First-principles data

With B2GP-PLYP-D3(BJ)//ωB97X-D3(BJ), we obtain for gaseous GaMe3(AsH3) (name: (arsine)trimethylgallium) (remark: not checked against measurements; the ion is at best metastable) an anion VDE of 1.43 eV.
Calculations on gaseous Zr(NEt2)2 (name: bis(diethylamido)zirconium) with B2GP-PLYP-D3(BJ)//ωB97X-D3(BJ) (remark: not checked against measurements; spin-contaminated) yield an anion VDE of 0.32 eV.